Computed values

r2SCAN+SOC + Boltzmann transport run on α-ThSi2-type LaSi2 (space group I41/amd) (remark: the same calculation in r2SCAN missed its lab check) finished: ρa(295 K), phonon-limited = 22.4 μΩ·cm, ρph along the c axis at 295 K = 24.1 μΩ·cm, phonon-limited electrical resistivity at 295 K, averaged over directions = 23.0 μΩ·cm
RPBE + Boltzmann transport with electron-phonon scattering run on hexagonal Hg₂Ca (space group P6/mmm) (remark: the same calculation in r2SCAN missed its lab check) finished: ρa(295 K), phonon-limited = 38.6 μΩ·cm, ρph along the c axis at 295 K = 25.2 μΩ·cm, 295 K lattice-scattering resistivity ρph (harmonic mean over the three principal axes) = 32.8 μΩ·cm, electron mean free path at 295 K, ρλ/ρph = 4.96 nm
PBEsol + Boltzmann transport run on tetragonal CaAl₄ (space group I4/mmm) (remark: the same calculation in r2SCAN missed its lab check) finished: ρa(295 K), phonon-limited = 18.2 μΩ·cm, ρph along the c axis at 295 K = 38.6 μΩ·cm, phonon-limited electrical resistivity at 295 K, averaged over directions = 22.1 μΩ·cm
PBEsol + Boltzmann transport run on CrB-type NbB (space group Cmcm) (remark: the same calculation in r2SCAN missed its lab check) finished: ρa(295 K), phonon-limited = 11.4 μΩ·cm, electron-phonon resistivity at 295 K along [010] = 8.03 μΩ·cm, ρph along the c axis at 295 K = 7.52 μΩ·cm, phonon-limited electrical resistivity at 295 K, averaged over directions = 8.68 μΩ·cm
RPBE + Boltzmann transport run on L12 NbZn3 (space group Pm-3m) (remark: the same calculation in r2SCAN missed its lab check) finished: intrinsic (phonon-limited) resistivity ρ at 295 K = 12.4 μΩ·cm, intrinsic (phonon-limited) resistivity ρ at 373 K = 16.0 μΩ·cm, intrinsic (phonon-limited) resistivity ρ at 673 K = 29.4 μΩ·cm
RPBE + Boltzmann transport with electron-phonon scattering run on MoPt2-type Pt₂W, axes labelled in order of increasing length, a to c (remark: the same calculation in r2SCAN missed its lab check) finished: ρa(295 K), phonon-limited = 9.88 μΩ·cm, electron-phonon resistivity at 295 K along [010] = 21.0 μΩ·cm, ρph along the c axis at 295 K = 38.8 μΩ·cm, 295 K lattice-scattering resistivity ρph (harmonic mean over the three principal axes) = 17.2 μΩ·cm, electron mean free path at 295 K, ρλ/ρph = 5.25 nm
PBEsol + Boltzmann transport with electron-phonon scattering run on cubic Au₃Cu (space group Pm-3m) (remark: the same calculation in r2SCAN missed its lab check) finished: intrinsic (phonon-limited) resistivity ρ at 295 K = 4.85 μΩ·cm, electron mean free path at 295 K, ρλ/ρph = 22.5 nm
r2SCAN + Boltzmann transport with electron-phonon scattering run on W2CoB2 (space group Immm), axes a < b < c (remark: this method missed its lab check) finished: ρa(295 K), phonon-limited = 17.9 μΩ·cm, electron-phonon resistivity at 295 K along [010] = 13.5 μΩ·cm, ρph along the c axis at 295 K = 24.9 μΩ·cm, 295 K lattice-scattering resistivity ρph (harmonic mean over the three principal axes) = 17.7 μΩ·cm, electron mean free path at 295 K, ρλ/ρph = 5.95 nm
r2SCAN + Boltzmann transport with electron-phonon scattering run on cubic K (space group Fm-3m) finished: intrinsic (phonon-limited) resistivity ρ at 295 K = 3.18 μΩ·cm, electron mean free path at 295 K, ρλ/ρph = 72.3 nm
r2SCAN + Boltzmann transport run on L10 ZnPd (remark: this method missed its lab check) finished: ρa(295 K), phonon-limited = 4.92 μΩ·cm, ρph along the c axis at 295 K = 2.62 μΩ·cm, phonon-limited electrical resistivity at 295 K, averaged over directions = 3.81 μΩ·cm
RPBE + Boltzmann transport run on S phase (MgCuAl₂) (remark: the same calculation in r2SCAN missed its lab check) finished: ρa(295 K), phonon-limited = 5.93 μΩ·cm, electron-phonon resistivity at 295 K along [010] = 9.12 μΩ·cm, ρph along the c axis at 295 K = 5.50 μΩ·cm, phonon-limited electrical resistivity at 295 K, averaged over directions = 6.52 μΩ·cm
r2SCAN + Boltzmann transport run on TiRe (space group Pm-3m) (remark: this method missed its lab check) finished: intrinsic (phonon-limited) resistivity ρ at 295 K = 6.56 μΩ·cm, intrinsic (phonon-limited) resistivity ρ at 373 K = 8.49 μΩ·cm, intrinsic (phonon-limited) resistivity ρ at 673 K = 15.8 μΩ·cm